Calculations on the reaction C2H5S* + H2 → C2H6S + H* at a full inhibitor layer of diethyl sulfide (bound by Et2S → C2H5S* + C2H5*; 2.2 per nm²) on TiN(100) (clean surface) (supercell area 1.78 nm², p_gas = 10 Pa) with transition-state theory on r2SCAN+rVV10 (remark: this method missed its lab check on layers' densities and losses) yield a log10 of the site-normalised net rate (s⁻¹) at 150 °C, parallel reactions not considered of -11.7, a log10 of the site-normalised net rate (s⁻¹) at 250 °C, parallel reactions not considered of -8.1, a log10 of the site-normalised net rate (s⁻¹) at 350 °C, parallel reactions not considered of -5.7 and a log10 of the site-normalised net rate (s⁻¹) at 450 °C, parallel reactions not considered of -3.9.

With transition-state theory on ωB97M-V//r2SCAN+rVV10, we obtain for tetrakis(dimethylamido)hafnium adsorbed on a full inhibitor layer of 1-hexyne (bound by BuCCH + OH* → C6H9* + H2O; 5.0 per nm²) on a-HfO2 with a surface OH coverage of 6.7 per nm² (supercell area 1.19 nm², p_gas = 10 Pa) (remark: not checked against measurements; one patch of a glass that a learned potential made; with estimated vibrations) a log10 of the fractional coverage of physisorbed or chemisorbed intact molecules in equilibrium with the gas at 250 °C, not counting reactions of -7.6.